{"compound": "ringwoodite (Mg2SiO4)", "system": "In_Mg defect, 1 in 16", "method": "r2SCAN meta-GGA", "total magnetic moment per cell [Bohr magnetons]": 1, "largest on-site spin moment [Bohr magnetons]": 0.225}